Within PBEsol ΔSCF on r2SCAN+rVV10 geometries, a surface N atom (bonded to 2 Si, and to C of the adsorbate; 0.3 Å below the adsorbate-free surface's top heavy atom) beside reacted CHF3 (split into CHF (on N) and 2 × F (on Si)) on bare (0001) β-Si<sub>3</sub>N<sub>4</sub> (θ = 0.67 nm⁻²) (remark: its lab check passed, but had no case like this; the surface is metastable, as it has a lower form; other products may be lower; less sure, as electrons probably drifted into a level that the hole pulls down) is found to have a core-level N 1s binding energy (from the vacuum level of the adsorbate-free surface, calibrated to one measured line) of 405.27 eV and a core-level N 1s binding-energy shift (relative to the substrate's own line) of 2.46 eV.
the reactant complex of the gas-phase ligand exchange Nb(CH3)3Cl2 + Zn(C2H5)2 → Nb(C2H5)(CH3)2Cl2 + Zn(C2H5)(CH3) (singlet) was studied in ωB97X-D3(BJ), where its Nb-C distance (bond that the reaction breaks) equals 2.13 Å, its Nb-C Mayer bond order (bond that the reaction breaks) equals 1.13, its Zn-C distance (bond that the reaction breaks) equals 1.96 Å, its Zn-C Mayer bond order (bond that the reaction breaks) equals 0.96, its Nb-C distance (bond that the reaction forms) equals 4.00 Å and its Nb-C Mayer bond order (bond that the reaction forms) equals 0.00.
Within r2SCAN, bcc Mo Σ5 (210)[001] symmetrical tilt grain boundary with V impurity (one solute per 0.89 nm² of boundary area) (remark: only its sign was checked against measurements; the fracture surfaces are metastable) is found to have a Rice-Wang change in the work of separation per solute atom (negative if embrittling) (solute at its most stable site on either fracture surface) of -0.07 eV and a change in the work of separation per area (solute at its most stable site on either fracture surface) of -0.01 J/m².
An O atom (bonded to 1 In and 2 Ga; 2.73 Å from the defect) (the higher in coupling of 2 such) at an O vacancy holding two H (charge +2; as one H on metal and a hydroxyl; the missing O was bonded to 1 In, 2 Ga and 1 Zn; nearest metals Ga at 1.8 Å, Ga at 2.3 Å, In at 2.4 Å, Zn at 2.8 Å and Ga at 3.4 Å) in amorphous In-Ga-Zn oxide (In:Ga:Zn = 2:3:1) was studied in HSE06 on r2SCAN geometries (remark: such values missed their lab check; a learned potential made the glass), where its quadrupole coupling C_Q of ¹⁷O equals 4.46 MHz.
Al-site Zn near the a-Al<sub>2</sub>O<sub>3</sub>/a-InGa<sub>3</sub>Zn<sub>2</sub>O<sub>8</sub> interface (0.7 Å from interface 1 in a-Al<sub>2</sub>O<sub>3</sub>, coordinated by 6 O) was studied in HSE06 (remark: one site in one model; shallow levels aren't counted), where its stable charge with the Fermi level at the VBM of amorphous InGa3Zn2O8 equals 1 e and its stable charge with the Fermi level at the CBM of amorphous InGa3Zn2O8 equals -1 e.
Within LAK on r2SCAN geometries, an O atom (bonded to 4 In; 3.42 Å from the defect) at an O vacancy (charge +2; the missing O was bonded to 2 In and 2 Zn; nearest metals Zn at 2.4 Å, In at 2.6 Å, Zn at 2.6 Å, In at 2.7 Å and In at 3.3 Å) in amorphous phase of In-Ga-Zn-O with 5:1:3 cation stoichiometry (remark: such values missed their lab check; a learned potential made the glass; includes a lasting rearrangement of the glass) is found to have a quadrupole coupling C_Q of ¹⁷O of 2.67 MHz.
Within DD-r2SCAN, Cl on C's site next to Mg on Si's site in 4H-SiC (space group P63mc) (in its lowest form at each charge) (remark: not checked against measurements) is found to have a lowest principal value of the elastic dipole (positive if it expands the crystal) (charge +1, Fermi level at the valence band top) of 16.8 eV, a middle principal value of the elastic dipole (positive if it expands the crystal) (charge +1, Fermi level at the valence band top) of 23.7 eV and a highest principal value of the elastic dipole (positive if it expands the crystal) (charge +1, Fermi level at the valence band top) of 27.1 eV.
Within r2SCAN on HSE06 geometries, the complex formed by fluorine at the oxygen position and zirconium at the yttrium position (FO–ZrY) in bixbyite Y<sub>2</sub>O<sub>3</sub> (charge +1, spin 1/2, on the Y site with 6 O at a mean 2.28 Å, about C1 symmetry, nucleus: O with 1 Zr at 2.25 Å and 3 Y at 2.29 to 2.34 Å, 2.25 Å from the atom with the most spin) (remark: in a test radical the isotropic part was over 25% off the all-electron value) is found to have an isotropic ¹⁷O hyperfine coupling a of -10.3 MHz and an axial ¹⁷O hyperfine coupling b (A∥ = a + 2b) of -1.98 MHz.
Within HISS, O_i near the a-Al<sub>2</sub>O<sub>3</sub>/a-InGaZn<sub>4</sub>O<sub>7</sub> interface (4.4 Å from interface 1 in a-Al<sub>2</sub>O<sub>3</sub>, bonded to 3 Al for q = +2 and to 4 Al for q = -2) (remark: one site in one model; a metastable level in HSE06; the defect moves or rebonds away from this site; the same calculation in HSE06 missed its lab check) is found to have a transition level above valence band of amorphous InGaZn4O7 (0/-1) of 2.97 eV.
A Zn atom (neighbours O at 1.91, 1.97, 2.00 and 2.07 Å; nearest metal Zn at 2.92 Å; 2.37 Å from the defect) at interstitial H (charge +1; as a hydroxyl; nearest metals Zn at 2.4 Å, Zn at 2.4 Å, In at 2.5 Å, In at 2.6 Å and Ga at 2.7 Å) in amorphous phase of In-Ga-Zn-O with 2:1:2 cation stoichiometry was studied in r2SCAN ΔSCF (remark: not checked against measurements; a learned potential made the glass; without the cell's charged background, about 0.2 eV higher per unit of positive charge), where its core-level Zn 2p binding-energy shift (relative to its element's mean in the defect-free film) equals 0.51 eV.
a short-circuited TaN(111)/Al<sub>0.86</sub>B<sub>0.14</sub>N(0001)/TaN(111) capacitor with a wurtzite film and Ta-terminated electrodes (8 cation planes thick, ordered alloy with zigzag chains of the rarer cation, rock-salt TaN strained to fit the film, single domain, at the interface that the polarization points away from) was studied in r2SCAN+rVV10 (remark: not checked against measurements; an interface reacted), where its distance from the film's outermost cations to the electrode's first plane equals 2.54 Å, its buckling of the electrode's first plane equals 0.46 Å, its Bader charge of the nearer half of the electrode equals 5.14 e/nm², its mean Bader charge of the film's outermost N equals -2.21 e and its greatest height of the film's N beyond its outermost cations equals 0.86 Å.
tetragonal (P42/nmc) Hf<sub>0.5</sub>Zr<sub>0.5</sub>O<sub>2</sub> co-doped with 3.12 at.% La and 3.12 at.% P (cation basis) (stress-free, Hf<sub>15</sub>Zr<sub>15</sub>LaPO<sub>64</sub> SQS supercell, one configuration) was studied in r2SCAN+rVV10, where its effective coordination number of P equals 4.0, its mean bond length of P equals 1.562 Å, its effective coordination number of O equals 3.1 and its mean bond length of O equals 2.106 Å.
The complex formed by germanium at the aluminum position and an aluminum vacancy (GeAl–VAl) in wurtzite AlN (charge 0, spin 1, about C1 symmetry, nucleus: Al with 4 N at 1.87 to 1.89 Å, 1.87 Å from the atom with the most spin, the lower in isotropic coupling's size of 2 such) was studied in r2SCAN on HSE06 geometries, where its quadrupole coupling eQVzz/h of ²⁷Al equals -2.91 MHz and its net spin on the atom (in its Voronoi cell) equals -0.001 electrons.
Within PBEsol ΔSCF on r2SCAN geometries, the complex formed by fluorine at the oxygen position and germanium at the lanthanum position (FO–GeLa) in hexagonal La<sub>2</sub>O<sub>3</sub> (space group No. 164) (charge 0, on the O site with 4 La at 2.37 to 2.45 Å, atom: Ge with 3 O at 1.91 to 2.06 Å, part of the defect) (remark: such values missed their lab check) is found to have a core-level Ge 2p binding-energy shift (relative to Ge on La's site at charge +1) of -1.13 eV.
C<sub>2</sub>H<sub>2</sub> on the Si-terminated ZrSi<sub>2</sub>(021) surface (axes c < a < b) was studied in rev-vdW-DF2 (remark: this method missed its lab check), where its adsorption energy (negative if bound) equals -2.54 eV and its formation energy (against CH4(g) and H2(g)) equals 1.97 eV.
The reaction O-H* + SiH3(NsBu2) → O-SiH2(NsBu2)* + H2 (first ligand exchange; NsBu2 = di-sec-butylamido) on SiO<sub>2</sub>(101) (α-cristobalite, 4.9 single silanols/nm²) (computational cell spanning 1.63 nm^2) was studied in r2SCAN+rVV10 (remark: this method missed its lab check on barriers), where its activation barrier (from the adsorbed state) equals 1.48 eV, its transition-state energy (relative to the separated reactants) equals 0.70 eV, its reverse barrier (from the adsorbed products) equals 2.31 eV and its overall barrier (largest rise from any state to a later one, desorption included) equals 1.48 eV.